formula, space group, system, method, remark, result
Nb3C4, Immm, -, DFT-r2SCAN, -, "density of states N(E) averaged over approximately E_F ± 0.2 eV 0.449 states/eV per atom; Hill shear modulus 104.4 GPa; VRH Young's modulus 276.9 GPa; Poisson's ratio from the Hill-averaged bulk and shear moduli 0.326; polycrystalline longitudinal elastic wave velocity v_l 7.381 km/s; speed of sound (shear waves, polycrystal) 3.753 km/s"
InTiTe2, P4/mmm, -, mBEEF, -, density of states N(E) averaged over approximately E_F ± 0.2 eV 0.388 states/eV per atom; Fermi-surface average of v_F 6.430 10⁵ m/s; spin polarisation in the vicinity of the Fermi level 38.72 %; maximum site-projected spin moment 1.640 μB
Ag4Cu3Al, I4/mmm, -, LDA (VWN), -, density of states N(E) averaged over approximately E_F ± 0.2 eV 0.299 states/eV per atom
Ba₂SrIrSe₆, "Fm3̄m, No. 225", -, GAM, "doubtful: a missing or small moment may come from starting with too little spin, or none", density of states N(E) averaged over approximately E_F ± 0.2 eV 1.477 states/eV per atom
Ni₂AuAgSn₄, "P2/m, No. 10", -, DFT-HSE06, -, density of states N(E) averaged over approximately E_F ± 0.2 eV 0.303 states/eV per atom
Y₂Ni₄AlSi₃, "P4̄m2, No. 115", -0.8% biaxial strain parallel to (001), vdW-DF-C09, doubtful, density of states N(E) averaged over approximately E_F ± 0.2 eV 0.550 states/eV per atom
Sc₄SnAsTe₂, "P2/m, No. 10", -, DFT-r2SCAN, -, "density of states N(E) averaged over approximately E_F ± 0.2 eV 0.352 states/eV per atom; Hill shear modulus 43.87 GPa; VRH Young's modulus 108.9 GPa; Poisson's ratio from the Hill-averaged bulk and shear moduli 0.241; polycrystalline longitudinal elastic wave velocity v_l 4.896 km/s; speed of sound (shear waves, polycrystal) 2.861 km/s"
Ca4Ir2Pt2AlGa, C2, -, HISS, -, density of states N(E) averaged over approximately E_F ± 0.2 eV 0.341 states/eV per atom
RhPd3, Pmmm, -, DFT-PBEsol, doubtful, density of states N(E) averaged over approximately E_F ± 0.2 eV 1.897 states/eV per atom; maximum site-projected spin moment 0.368 μB
MnAs₂Se₂, "P3̄m1, No. 164", -, vdW-DF-cx, -, density of states N(E) averaged over approximately E_F ± 0.2 eV 0.481 states/eV per atom; maximum site-projected spin moment 2.513 μB
HfTaCN, "P3m1, No. 156", using the HfMoCN cell parameters, DFT-HSE06, -, density of states N(E) averaged over approximately E_F ± 0.2 eV 0.325 states/eV per atom
Hf₂Mo, "C2/m, No. 12", -, DFT-HSE06, -, density of states N(E) averaged over approximately E_F ± 0.2 eV 0.627 states/eV per atom
MoPtCo₆, "P4/mmm, No. 123", -, DFT (LDA), -, density of states N(E) averaged over approximately E_F ± 0.2 eV 1.378 states/eV per atom; spin polarisation in the vicinity of the Fermi level -14.18 %; maximum site-projected spin moment 1.139 μB
LiMgAg2Au3, C2, -, HSE12s, -, density of states N(E) averaged over approximately E_F ± 0.2 eV 0.208 states/eV per atom
VReSe3Te, Pm, -1% biaxial strain in the (001) plane, vdW-DF, -, density of states N(E) averaged over approximately E_F ± 0.2 eV 0.389 states/eV per atom
Ag₂Cu₂Al, "Imm2, No. 44", uniaxially strained by -3% along [100], DFT-PBEsol, -, density of states N(E) averaged over approximately E_F ± 0.2 eV 0.269 states/eV per atom; longitudinal stress in uniaxial tension (+) or compression (−) -1.344 GPa